Computed values

Calculations on Y₂Co₄Si₃P (P4mm) (+2% uniaxial deformation along [110]) with hybrid DFT (HSE06) yield a calculated energy gap of 0.00 eV.
Calculations on Cs₂InCl₅ (P4/mmm) with DFT (LDA) (remark: doubtful) yield a hole eff. mass (directional harmonic avg.) of 1.266 mₑ.
Calculations on Pd₂NiSn₄ (C2/m) with optPBE-vdW yield a volume of 21.1 Å^3/atom.
With PET-OMat-S+D3(BJ) (machine-learned potential), we obtain for Cd₂Hg₃Te₅ (I4̄m2) a formation energy per atom of -0.19 eV atom⁻¹.
With DFT (PBEsol), we obtain for Al₇PAs₆ (R3m) (under biaxial strain of -1% in the (0001) plane) a calculated energy gap of 1.20 eV.
With DFT (PBEsol), we obtain for CuZnO2 (P3m1) (+2% uniaxial strain along [1-100]) a volume of 11.5 Å^3/atom.
Calculations on Zr₂CoNi₃Ge₃ (Amm2) (under biaxial strain of +2% in the (001) plane) with DFT (PBEsol) yield a density of states within about 0.2 eV of the Fermi energy of 0.731 states/eV per atom, an E_strain of 11.68 meV/atom and a ⟨σ_∥⟩ (tension positive) of 6.433 GPa.
With DFT (PBEsol), we obtain for KReF₆ (Fm3̄m) (remark: doubtful: the average over energy may be far from the value at the Fermi level itself, and can even change the other way) a density of states within about 0.2 eV of the Fermi energy of 1.017 states/eV per atom.
Calculations on AuCuFe₂O₄ (P6̄m2) with DFT (PBEsol) (remark: doubtful: it relaxed to a cell whose proportions differ from the given one's by over 8%) yield a density of states within about 0.2 eV of the Fermi energy of 0.865 states/eV per atom, a spin polarization near the Fermi level of -90.66 % and a maximum site-projected spin moment of 1.013 Bohr magnetons.
Calculations on Ag₂HfSO₆ (Fm3̄m) (at p = 7.5 GPa) with DFT (r2SCAN) yield a volume of 10.1 Å^3/atom.
Calculations on Ga₄Al₃P₂As₅ (Imm2) with PBE0 yield a calculated energy gap of 2.68 eV.
With r²SCAN-L, we obtain for Au3TeO3F3 (R3) a volume of 16.3 Å^3/atom.